Simulation summary

Compound, Space group, Method, Result
Sc3CSb, Cmmm, r2SCAN, total DOS at the Fermi energy calculated with SOC 0.50 per eV per atom
LaIr2Ga3, Cmcm, r2SCAN, total DOS at the Fermi energy calculated with SOC 0.43 per eV per atom
Ba8RhAu2, C2/m, r2SCAN+rVV10, total DOS at the Fermi energy calculated with SOC 0.89 per eV per atom
V2W3, P-1, r2SCAN, total DOS at the Fermi energy calculated with SOC 0.57 per eV per atom; SOC-corrected cohesive energy 6.49 eV atom⁻¹
Ca2Ir2ZnAl, Ibam, r2SCAN, total DOS at the Fermi energy calculated with SOC 0.28 per eV per atom; SOC-corrected cohesive energy 4.20 eV atom⁻¹
NdCuSb2, P4/nmm, r2SCAN, total DOS at the Fermi energy calculated with SOC 0.32 per eV per atom
Y3MgRhIr2Zn2, Amm2, r2SCAN, total DOS at the Fermi energy calculated with SOC 0.47 per eV per atom; SOC-corrected cohesive energy 4.60 eV atom⁻¹
HfV2Ga4, I4/mmm, r2SCAN, total DOS at the Fermi energy calculated with SOC 0.16 per eV per atom